DFT results

tetragonal IrInO4 (I4_1md) by DFT (r2SCAN) → electronic DOS at the Fermi energy 0.055 per eV per atom